Calculated properties

r2SCAN+U run on Pu2BrCl4 in R-3m, no. 166 finished: Pu spin moment magnitude (with SOC) = 5.04 μ_B, total spin moment (SOC included) = 10.71 μB per formula unit
r2SCAN run on KLiPuO3 in P21/m, no. 11 finished: Pu spin moment magnitude (with SOC) = 3.33 μ_B, total spin moment (SOC included) = 3.85 μB per formula unit
r2SCAN+U run on NiInPuO6 in P-31c, no. 163 finished: Ni spin moment magnitude (with SOC) = 1.66 μ_B, Pu spin moment magnitude (with SOC) = 1.07 μ_B
r2SCAN+U run on CeI2Br in P21/m, no. 11 finished: Ce spin moment magnitude (with SOC) = 1.00 μ_B, total spin moment (SOC included) = 0.99 μB per formula unit
r2SCAN+rVV10 run on Rb2Y2NpS6 in C2/m finished: Np spin moment magnitude (with SOC) = 2.77 μ_B
r2SCAN run on MgTi2Sn in P4/mmm finished: Ti spin moment magnitude (with SOC) = 1.13 μ_B
r2SCAN+U run on RaCoP2O7 in P-1 finished: Co spin moment magnitude (with SOC) = 2.58 μ_B
r2SCAN run on Tl2VSe2F in P21/m, no. 11 finished: V spin moment magnitude (with SOC) = 1.92 μ_B, total spin moment (SOC included) = 2.00 μB per formula unit
r2SCAN run on NiIr4Ga3 in I4/mmm, no. 139 finished: Ni spin moment magnitude (with SOC) = 1.06 μ_B, Ir spin moment magnitude (with SOC) = 0.17 μ_B, total spin moment (SOC included) = 1.70 μB per formula unit
r2SCAN run on La2TiAu3Al4 in P-4m2 finished: Ti spin moment magnitude (with SOC) = 0.85 μ_B
r2SCAN run on CuPuF5 in C2/c, no. 15 finished: Cu spin moment magnitude (with SOC) = 0.52 μ_B, Pu spin moment magnitude (with SOC) = 3.89 μ_B, total spin moment (SOC included) = 3.86 μB per formula unit
r2SCAN run on LiCu3MnTe4 in P-43m finished: Mn spin moment magnitude (with SOC) = 3.88 μ_B, total spin moment (SOC included) = 3.32 μB per formula unit